With DFT (r2SCAN), we obtain for V9Te2Se6 (P1) (remark: doubtful: it includes the strain energy of another functional's geometry) an excess enthalpy over a mechanical mixture of P1 V9Se8 and P1 V9Te8 of 24.51 meV/atom.
With hybrid DFT (HSE06), we obtain for V9Te5Se3 (P1, no. 1) (remark: doubtful: it includes the strain energy of another functional's geometry) an excess enthalpy over a mechanical mixture of P1 V9Se8 and P1 V9Te8 of 15.77 meV/atom.